Simulation summary

Au₄NF (P4̄3m) by PET-MAD-S 1.6 (machine-learned potential) → volume 19 Å³ per atom
CaTeO₃ (P2₁/m) by BLYP → mean electron effective mass 1.04 electron masses
HfRe₂ (P6₃/mmc) by DFT-PBEsol → volume 17 Å³ per atom
BaSrZr₂O₆ (P4/mmm) by DFT-r2SCAN → volume 15 Å³ per atom
Ga5AlP6 (P3m1), +1% uniaxial strain along [1-100] by DFT-PBEsol → hole mass (harmonic mean over directions) 0.256 m_e
WC-type NbN, P = 10 GPa by PET-OMAD-S (machine-learned potential) (remark: without LO-TO splitting) → highest zone-center phonon frequency 578 cm⁻¹
CaMg2Sb2 (P-3m1), -1% uniaxial strain along [11-20] by HSE06@PBE → calculated band gap 1.4 eV
NbSn₂S₃Se₃ (P3m1) by rev-vdW-DF2 → volume 23 Å³ per atom